Within RPBE, an adsorbed Hf monomer at a type-B step (triangular microfacet) on Ru(0001) (remark: the same calculation in r2SCAN+rVV10 missed its lab check on barriers) is found to have a migration barrier on the upper terrace, by hopping of 0.352 eV, an E_a for hopping along the step foot of 0.360 eV, a downhill hopping barrier across the step, from the upper edge of 0.963 eV, an Ehrlich-Schwoebel (ES) barrier, hopping mechanism, as descent saddle minus terrace saddle of 0.827 eV, an activation energy for step descent via the exchange mechanism, starting at the upper edge of 0.637 eV and an Ehrlich-Schwoebel (ES) barrier, exchange mechanism, as descent saddle minus terrace saddle of 0.501 eV.
Within r2SCAN ΔSCF on r2SCAN+rVV10 geometries, a surface Ga atom (bonded to 4 O; 0.5 Å below the adsorbate-free surface's top heavy atom) beside reacted BCl3 (split into BCl2 (on Ga and O) and Cl (on Ga)) on adsorbate-free β-Ga₂O₃(010) (surface concentration Γ = 0.73 nm⁻²) (remark: its lab check passed, but had no case like this; the surface is metastable, as it has a lower form; its calibration, in a metal, may not carry over; other products may be lower) is found to have a Ga 2p3/2 binding energy (referenced to the vacuum level of the adsorbate-free surface, calibrated to one measured line) of 1123.99 eV.
Within r2SCAN+rVV10 on rescaled rev-vdW-DF2 geometries, Ir in place of one Si atom in the top plane of the Si-terminated hexagonal MoSi2(10-11) surface (remark: the same calculation in rev-vdW-DF2 missed its lab check on pure metals; metastable, as a structure with a displaced host atom lies lower) is found to have a substitution energy of Ir for Si relative to bulk Ir and bulk Si of 1.49 eV and an energy change on moving the impurity to this site from an equivalent site 4.5 Å below the surface of -0.44 eV.
Within RPBE//rev-vdW-DF2, the reaction OCFO* → CFO* + O* on Cu(111) is found to have an E_TS − E_IS, with the adsorbed reactant as initial state of 2.21 eV.
The band of the antisymmetric C-H stretch of CH3 bonded to N (the 3rd highest in wavenumber of 3 such; 2 modes per cell) at the reacting site after the step Ti(NMe2)4 → Ti(NMe2)3* + NMe2* on bare Ir(111) (1.0 nm² cell) was studied in PBEsol (remark: the product may have lower forms), where its average length of the bonds undergoing the stretching vibration equals 1.113 Å.
Within HSE06-D3(BJ)//r2SCAN+rVV10, the etch step (*As)2(*AsH)InF → the surface without it + InF(g) (InF leaving; once the site has reacted with 1 HF) on pristine InAs(110) surface (surface area of 1.57 nm² per cell) (remark: not checked against measurements; it's only for a move to another site; the saddle may be that of another motion) is found to have a kinetic barrier of 2.42 eV, a reverse reaction barrier with the products still adsorbed of 0.82 eV and an overall energy barrier, desorption included (largest energy rise from any state to any later state) of 2.70 eV.
Within LDA, B1-phase AlN with Sr occupying 12.5% and Ti occupying 12.5% of cation sites (unstressed, disorder represented by a single Al₃₆Sr₆Ti₆N₄₈ quasirandom cell) (remark: not checked against measurements) is found to have an a of 4.261 Å.
the dissociation of adsorbed SiH₂I₂ into adsorbed SiH₂I and I on Co/Si-terminated CoSi(100) with 8.5 preadsorbed Cl atoms per nm² (in-plane cell area 1.17 nm²) was studied in r2SCAN+rVV10//rev-vdW-DF2 (remark: the same calculation in rev-vdW-DF2 missed its lab check on clean surfaces' barriers; the saddle has no imaginary mode on a rigid slab; the surface itself rearranges; the layer rearranges into a higher form than its reference, and a lower one may exist; the barrier may be too low, as DFT didn't follow the whole path; the slab's lower magnetic state isn't used), where its E_a,app (from the gas-phase reactant) equals 1.99 eV.
An O atom (in C12H9Co2O6; bonded to C; one of 3 alike) of reacted dicobalt hexacarbonyl tert-butylacetylene (split into C12H9Co2O6 (on N and Si) and H (on N)) on bare β-Si3N4(0001) (coverage 0.67 per nm²) was studied in r2SCAN ΔSCF on r2SCAN+rVV10 geometries (remark: its lab check passed, but had no case like this; the surface is metastable, as it has a lower form; other products may be lower; less sure, as electrons probably drifted into a level that the hole pulls down), where its O 1s binding energy (referenced to the vacuum level of the adsorbate-free surface, calibrated to one measured line) equals 538.42 eV.
Within LC-ωPBE-D3(BJ)/SMD//B3LYP-D4, the aqueous oxidation of the Si-Si bond of SiH3-SiH3 (a cluster model of silicon) by H2O2 (6 further explicit waters, etchant at 1 mol/L, multistep oxidation) (remark: this method missed its lab check; the change with temperature is unreliable) is found to have a log10 of the reaction rate per bond in 1/s from the Eyring equation at 80 °C with 1 M etchant of -11.1.
A nearest-neighbor Y_Zr–Cl_O pair in m-ZrO₂ (charge -1, spin 1/2, on the O site with 3 Zr at a mean 2.09 Å, about C1 symmetry, nucleus: Zr with 7 O at 2.06 to 2.29 Å, 3.11 Å from the atom with the most spin) was studied in HSE06 (remark: hardly checked against measurements for such a metal; much of the isotropic part may be the PAW potential's error; the isotropic part is numerically unsure by about 3 MHz; the orbital term is left out, and may be large; the isotropic part lacks core polarization), where its ⁹¹Zr principal hyperfine coupling constant of smallest magnitude equals 17.8 MHz, its ⁹¹Zr principal hyperfine coupling constant of intermediate magnitude equals 34.9 MHz and its ⁹¹Zr hyperfine interaction tensor eigenvalue of greatest magnitude equals 42.5 MHz.
Within r2SCAN, interstitial F near the a-Al₂O₃/a-InGaZn₄O₇ interface (3.7 Å inside a-Al₂O₃ from interface 1, Al coordination number 1 (q = +1) and 2 (q = -1)) (remark: one site in one model; one charge is only metastable; the glass itself may hold the carrier; includes a wider rearrangement of the stack; involves a charge at which the stack's own anions bond to each other; the defect moves or rebonds away from this site; its depth differs with its charge; the same calculation in HSE06 missed its lab check) is found to have an E(+1/-1) − E_V, with E_V of amorphous InGaZn₄O₇ of -0.02 eV.
Lu on Hf's site next to Lu on Hf's site in monoclinic HfO2 (P21/c) (net spin 0 μB at charge 0 and 1 μB at charge -1, in a metastable form at charge -1) was studied in DD-r2SCAN (remark: one charge is never the lowest (negative U); one vibration describes it poorly; from an extrapolated curve; such values missed their lab check), where its Huang-Rhys parameter for charge state 0, from the relaxed geometry of charge state -1 equals 49.
A nearest-neighbor Ga_Si–B_Si pair in low quartz (SiO₂) (lowest-energy configuration for each charge state) was studied in DD-r2SCAN (remark: the pair may not be bound; not checked against measurements), where its (-/2-) CTL above the VBM equals 5.53 eV, its rate of change with pressure of E_T − E_V for the (-1/-2) level equals -20 meV/GPa and its linear pressure coefficient of E_CBM − ε(-1/-2) equals 149 meV/GPa.
Within RPBE, P diffusion along the Σ11 (113)[1-10] symmetric tilt grain boundary in fcc Rh (remark: the same calculation in r2SCAN missed its lab check) is found to have a segregation energy relative to the most stable site in bulk Rh (negative = favourable) of -0.85 eV.
The reaction C2H2(g) → C2H2* (addition to dangling bonds; one C atom bonds to each site) at the two atoms of one dimer (bare Si and bare Si) on otherwise Cl-covered Si(001)-2×1 (2.36 nm² cell) was studied in r2SCAN+rVV10 (remark: its k-points omit Γ, so the gap may be too wide), where its theoretical band gap of the thin slab before the reaction step (surface states included) equals 1.16 eV, its theoretical gap between the highest occupied and lowest unoccupied levels of the thin slab at the transition state (surface states included) equals 1.42 eV and its theoretical post-reaction bandgap of the thin slab with surface states included and the products still adsorbed equals 1.85 eV.